[r2SCAN] Al₄Zn₃MgSr₂ in No. 115: V_zz at the Sr nucleus = 2.69 ×10²¹ V/m², EFG asymmetry (Sr) = 0.46, unsigned quadrupole coupling constant (QCC) of Sr = 19.8 MHz, highest Sr NQR frequency = 3.25 MHz, V_zz at the Mg nucleus = -0.82 ×10²¹ V/m², EFG asymmetry (Mg) = 0.00
[r2SCAN] La3Fe in P-1: V_zz at the Fe nucleus = -10.5 ×10²¹ V/m², EFG asymmetry (Fe) = 0.40
[r2SCAN] Pd₂CaAsP in No. 107: V_zz at the Ca nucleus = -0.49 ×10²¹ V/m², EFG asymmetry (Ca) = 0.00, unsigned quadrupole coupling constant (QCC) of Ca = 0.481 MHz, highest Ca NQR frequency = 0.103 MHz, V_zz at the As nucleus = 12.7 ×10²¹ V/m², EFG asymmetry (As) = 0.00
[r2SCAN] LaRhPdSn2 in P21/m: V_zz at the Pd nucleus = 6.28 ×10²¹ V/m², EFG asymmetry (Pd) = 0.33, unsigned quadrupole coupling constant (QCC) of Pd = 100 MHz, highest Pd NQR frequency = 29.5 MHz
[r2SCAN] Ca2Ru2Ga2C in C2/m: V_zz at the C nucleus = -3.16 ×10²¹ V/m², EFG asymmetry (C) = 0.38
[r2SCAN] Ag₅Ba₂Ge₃ in No. 115: V_zz at the Ba nucleus = -1.55 ×10²¹ V/m², EFG asymmetry (Ba) = 0.79, unsigned quadrupole coupling constant (QCC) of Ba = 8.84 MHz, highest Ba NQR frequency = 4.86 MHz
[r2SCAN] NiSiAsP₂ in No. 8: V_zz at the As nucleus = -12.5 ×10²¹ V/m², EFG asymmetry (As) = 0.64, unsigned quadrupole coupling constant (QCC) of As = 93.8 MHz, highest As NQR frequency = 50.0 MHz
[r2SCAN] Au₃Pt₂Ca in No. 191: V_zz at the Ca nucleus = 4.04 ×10²¹ V/m², EFG asymmetry (Ca) = 0.00, unsigned quadrupole coupling constant (QCC) of Ca = 3.99 MHz, highest Ca NQR frequency = 0.854 MHz
[r²SCAN+U] ordered spinel Mn₃MgLi₂O₈: V_zz at the Li nucleus = 0.045 ×10²¹ V/m², EFG asymmetry (Li) = 0.00, unsigned quadrupole coupling constant (QCC) of Li = 0.044 MHz, highest Li NQR frequency = 0.022 MHz, V_zz at the Mg nucleus = -1.22 ×10²¹ V/m², EFG asymmetry (Mg) = 0.00
[r2SCAN] discandium carbide (Sc₂C) in No. 162: V_zz at the Sc nucleus = -6.01 ×10²¹ V/m², EFG asymmetry (Sc) = 0.94, unsigned quadrupole coupling constant (QCC) of Sc = 32.0 MHz, highest Sc NQR frequency = 6.21 MHz
[r²SCAN+rVV10] ScNaFr₂Cl₆ in No. 225: V_zz at the Fr nucleus = 0.00 ×10²¹ V/m², V_zz at the Na nucleus = 0.00 ×10²¹ V/m², V_zz at the Sc nucleus = 0.00 ×10²¹ V/m², V_zz at the Cl nucleus = 5.75 ×10²¹ V/m², EFG asymmetry (Cl) = 0.00, unsigned quadrupole coupling constant (QCC) of Cl = 11.4 MHz
[r2SCAN] In₃Pt₂TiSc₂ in No. 38: V_zz at the Sc nucleus = 3.79 ×10²¹ V/m², EFG asymmetry (Sc) = 0.50, unsigned quadrupole coupling constant (QCC) of Sc = 20.1 MHz, highest Sc NQR frequency = 4.21 MHz, V_zz at the Ti nucleus = 3.08 ×10²¹ V/m², EFG asymmetry (Ti) = 0.32
[r²SCAN+rVV10] USc₂Cs₃S₆ in No. 12: V_zz at the Sc nucleus = 0.48 ×10²¹ V/m², EFG asymmetry (Sc) = 0.15, unsigned quadrupole coupling constant (QCC) of Sc = 2.53 MHz, highest Sc NQR frequency = 0.541 MHz
[r2SCAN] Pt₅Pd₂Nb in No. 139: V_zz at the Nb nucleus = -2.35 ×10²¹ V/m², EFG asymmetry (Nb) = 0.00, unsigned quadrupole coupling constant (QCC) of Nb = 18.2 MHz, highest Nb NQR frequency = 3.03 MHz, V_zz at the Pd nucleus = 1.45 ×10²¹ V/m², EFG asymmetry (Pd) = 0.00
[r2SCAN] In₂Ni₉Ti in No. 123: V_zz at the Ti nucleus = 0.46 ×10²¹ V/m², EFG asymmetry (Ti) = 0.00, unsigned quadrupole coupling constant (QCC) of Ti = 2.73 MHz, highest Ti NQR frequency = 0.585 MHz, V_zz at the In nucleus = 0.24 ×10²¹ V/m², EFG asymmetry (In) = 0.00
[r2SCAN] SnRh₃Mn₂ in No. 65: V_zz at the Sn nucleus = 2.55 ×10²¹ V/m², EFG asymmetry (Sn) = 0.98